First-principles data

## orthorhombic Al2GaB2N5 (010) surface [Imm2], 7.1 Å thick film
r²SCAN+SOC results
surface energy: 3.01 J/m2

## orthorhombic selenium (001) surface [Cmcm], 11.3 Å thick film
PBEsol+D3(BJ) results
remark: doubtful: it includes the strain energy of another functional's geometry
surface energy: 0.55 J/m2
measured: Se (P3121): mean surface energy 0.291 J/m² (sessile drop)

## orthorhombic NiCo5Mn6 (001) surface [Immm], 6.0 Å thick film
SevenNet-0 (machine-learned potential) results
surface energy: 1.50 J/m2

## Zr2Mo3Si4 [P21/c], (010) surface, 13.4 Å film
AM05 results
remark: doubtful: it includes the strain energy of another functional's geometry
surface energy: 2.61 J/m2

## orthorhombic AlWO4 (100) surface [Cmmm], 12.7 Å thick film
r²SCAN+SOC results
surface energy: 2.26 J/m2

## orthorhombic CrLaSe3 (010) surface [Pnma], 3.9 Å thick film
PET-OMat-S (machine-learned potential) results
surface energy: 0.39 J/m2

## Cd3ZnS3Te [P3m1], (11-20) surface, 10.3 Å film
r2SCAN meta-GGA results
surface energy: 0.21 J/m2

## cubic Ba2As (110) surface [Fm-3m], 10.9 Å thick film
vdW-DF2 results
remark: doubtful: it includes the strain energy of another functional's geometry
surface energy: 0.38 J/m2